| formula | system | functional | remark | result |
|---|---|---|---|---|
| a-In–Ga–Zn–O with cation ratio In:Ga:Zn = 1:4:1 | In atom (with a share of the trapped electrons; neighbours O at 2.18, 2.19, 2.23 and 2.34 Å; nearest metal Ga at 2.60 Å; 2.74 Å from the defect) at interstitial H (charge -1; as a hydroxyl; nearest metals Ga at 2.4 Å, Ga at 2.4 Å, Ga at 2.5 Å, In at 2.7 Å and In at 2.9 Å) | HSE06 on r²SCAN geometries | such values missed their lab check, which had only other elements; a learned potential made the glass; metals trap two of the electrons, and in HSE06 such forms are almost never as stable as charge +1; includes a lasting rearrangement of the glass | nuclear quadrupole interaction constant C_Q(¹¹⁵In) -322 MHz; asymmetry parameter of the nuclear quadrupole interaction 0.48 |
| low-density a-InGaZnO4 model with ρ = 4.75 g·cm⁻³ | In atom (with a share of the trapped electrons; neighbours O at 2.13, 2.16, 2.16 and 2.20 Å; nearest metal In at 2.84 Å; 1.89 Å from the defect) at an O vacancy holding one H (charge -1; as H on metal; the missing O was bonded to 3 In; nearest metals In at 1.6 Å, In at 1.9 Å, In at 2.1 Å, Zn at 3.0 Å and Zn at 3.3 Å) | DFT-r2SCAN | such values missed their lab check, which had only other elements; a learned potential made the glass; it may ionize in a larger cell; metals trap two of the electrons, and in HSE06 such forms are almost never as stable as charge +1; the sign means little, as η is near 1 | nuclear quadrupole interaction constant C_Q(¹¹⁵In) 131 MHz; asymmetry parameter of the nuclear quadrupole interaction 0.93 |
| amorphous In-Ga-Zn oxide (In:Ga:Zn = 2:1:2) | In atom (bonded to 6 O; 3.86 Å from the defect) at interstitial H (charge -1; as H on metal; nearest metals Zn at 1.8 Å, In at 1.8 Å, Zn at 3.0 Å, Ga at 3.0 Å and In at 3.0 Å) | HSE06 on r²SCAN geometries | such values missed their lab check, which had only other elements; a learned potential made the glass; usually not the lowest form at this charge; includes a lasting rearrangement of the glass | nuclear quadrupole interaction constant C_Q(¹¹⁵In) 195 MHz |
| a-In–Ga–Zn–O with cation ratio In:Ga:Zn = 1:1:2 | In atom (bonded to 6 O; to 5 O without the defect; 2.53 Å from the defect) at interstitial H (charge -1; as a hydroxyl; nearest metals Zn at 2.3 Å, Zn at 2.4 Å, In at 2.5 Å, Ga at 2.6 Å and Ga at 2.8 Å) | LAK on r²SCAN geometries | such values missed their lab check, which had only other elements; a learned potential made the glass; it may ionize in a larger cell; metals trap two of the electrons, and in HSE06 such forms are almost never as stable as charge +1 | nuclear quadrupole interaction constant C_Q(¹¹⁵In) -222 MHz |
| amorphous In-Ga-Zn oxide (In:Ga:Zn = 2:1:1) | In atom (bonded to 6 O at 2.10 to 2.38 Å), defect-free, quenched sample 7 | HSE06 on r²SCAN geometries | such values missed their lab check, which had only other elements; a learned potential made the glass | nuclear quadrupole interaction constant C_Q(¹¹⁵In) -254 MHz |
| a-In–Ga–Zn–O with cation ratio In:Ga:Zn = 2:2:1 | In atom (bonded to 5 O; to 4 O without the defect; 3.89 Å from the defect) at interstitial H (charge -1; as H on metal; nearest metals Ga at 1.5 Å, Ga at 2.5 Å, In at 2.6 Å, In at 3.0 Å and In at 3.1 Å) | DFT-r2SCAN | such values missed their lab check, which had only other elements; a learned potential made the glass; usually not the lowest form at this charge; includes a lasting rearrangement of the glass | nuclear quadrupole interaction constant C_Q(¹¹⁵In) -227 MHz; asymmetry parameter of the nuclear quadrupole interaction 0.26 |
| a-In–Ga–Zn–O with cation ratio In:Ga:Zn = 3:1:2 | In atom (bonded to 6 O; 3.60 Å from the defect) at interstitial H (charge -1; as H on metal; nearest metals Zn at 1.7 Å, Zn at 1.7 Å, In at 3.0 Å, In at 3.2 Å and Ga at 3.3 Å) | DFT-r2SCAN | such values missed their lab check, which had only other elements; a learned potential made the glass; the structure isn't a minimum in HSE06; usually not the lowest form at this charge; includes a lasting rearrangement of the glass | nuclear quadrupole interaction constant C_Q(¹¹⁵In) -110 MHz; asymmetry parameter of the nuclear quadrupole interaction 0.50 |
| a-In–Ga–Zn–O with cation ratio In:Ga:Zn = 4:2:3 | In atom (bonded to 5 O; to 6 O without the defect; 3.88 Å from the defect) at an O vacancy holding one H (charge +1; as H on metal; the missing O was bonded to 1 In, 1 Ga and 1 Zn; nearest metals Ga at 2.0 Å, Zn at 2.0 Å, In at 2.2 Å, In at 3.2 Å and In at 3.3 Å) | LAK on r²SCAN geometries | such values missed their lab check, which had only other elements; a learned potential made the glass; includes a lasting rearrangement of the glass | nuclear quadrupole interaction constant C_Q(¹¹⁵In) 112 MHz |
| a-In–Ga–Zn–O with cation ratio In:Ga:Zn = 3:1:1 | In atom (bonded to 5 O; 3.24 Å from the defect) at interstitial H (charge -1; as H on metal; nearest metals In at 1.9 Å, In at 2.1 Å, In at 2.9 Å, In at 3.2 Å and In at 3.7 Å) | HSE06 on r²SCAN geometries | such values missed their lab check, which had only other elements; a learned potential made the glass; usually not the lowest form at this charge; includes a lasting rearrangement of the glass | nuclear quadrupole interaction constant C_Q(¹¹⁵In) -350 MHz |
| a-In–Ga–Zn–O with cation ratio In:Ga:Zn = 1:3:6 | In atom (bonded to 6 O at 2.03 to 2.49 Å), defect-free, quenched sample 4 | HSE06 on r²SCAN geometries | such values missed their lab check, which had only other elements; a learned potential made the glass; the sign means little, as η is near 1 | nuclear quadrupole interaction constant C_Q(¹¹⁵In) 377 MHz |
| a-In–Ga–Zn–O with cation ratio In:Ga:Zn = 5:1:3 | In atom (bonded to 5 O; 3.34 Å from the defect) at an O vacancy (charge +2; the missing O was bonded to 3 In and 1 Zn; nearest metals Zn at 2.1 Å, In at 2.5 Å, In at 2.8 Å, In at 2.9 Å and Zn at 3.2 Å) | DFT-r2SCAN | such values missed their lab check, which had only other elements; a learned potential made the glass; includes a lasting rearrangement of the glass | nuclear quadrupole interaction constant C_Q(¹¹⁵In) 55 MHz; asymmetry parameter of the nuclear quadrupole interaction 0.49 |
| amorphous In2O3 | In atom (bonded to 6 O at 2.13 to 2.29 Å) (the higher in coupling of 2 such), defect-free, quenched sample 4 | LAK on r²SCAN geometries | such values missed their lab check, which had only other elements; a learned potential made the glass | nuclear quadrupole interaction constant C_Q(¹¹⁵In) 183 MHz |
| amorphous In-Ga-Zn oxide (In:Ga:Zn = 2:1:3) | In atom (bonded to 6 O; 2.72 Å from the defect) at interstitial H (charge -1; as a hydroxyl; nearest metals Zn at 2.5 Å, Zn at 2.6 Å, In at 2.7 Å, In at 2.9 Å and Zn at 2.9 Å) | HSE06 on r²SCAN geometries | such values missed their lab check, which had only other elements; a learned potential made the glass; it may ionize in a larger cell; metals trap two of the electrons, and in HSE06 such forms are almost never as stable as charge +1 | nuclear quadrupole interaction constant C_Q(¹¹⁵In) -234 MHz |
| a-In–Ga–Zn–O with cation ratio In:Ga:Zn = 4:1:1 | In atom (bonded to 6 O; 3.98 Å from the defect) at an O vacancy holding one H (charge +1; as H on metal; the missing O was bonded to 2 In and 1 Ga; nearest metals In at 2.0 Å, In at 2.2 Å, Ga at 2.9 Å, In at 3.3 Å and In at 3.9 Å) | HSE06 on r²SCAN geometries | such values missed their lab check, which had only other elements; a learned potential made the glass; includes a lasting rearrangement of the glass | nuclear quadrupole interaction constant C_Q(¹¹⁵In) 255 MHz |
| amorphous In-Ga oxide (In:Ga = 1:1) | In atom (bonded to 6 O; 2.70 Å from the defect) at interstitial H (charge +1; as a hydroxyl; nearest metals In at 2.7 Å, In at 2.7 Å, In at 2.9 Å, Ga at 2.9 Å and In at 3.0 Å) | LAK on r²SCAN geometries | such values missed their lab check, which had only other elements; a learned potential made the glass | nuclear quadrupole interaction constant C_Q(¹¹⁵In) 101 MHz |
| In-Zn-O in the amorphous phase (In:Zn at. ratio 1:3) | In atom (with a share of the trapped electrons; neighbours O at 2.12, 2.15 and 2.16 Å; nearest metal Zn at 3.12 Å; 3.01 Å from the defect) at interstitial H (charge -1; as a hydroxyl; nearest metals Zn at 2.6 Å, In at 2.7 Å, In at 2.8 Å, Zn at 2.9 Å and Zn at 2.9 Å) | LAK on r²SCAN geometries | such values missed their lab check, which had only other elements; a learned potential made the glass; it may ionize in a larger cell; metals trap two of the electrons, and in HSE06 such forms are almost never as stable as charge +1 | nuclear quadrupole interaction constant C_Q(¹¹⁵In) 221 MHz; asymmetry parameter of the nuclear quadrupole interaction 0.67 |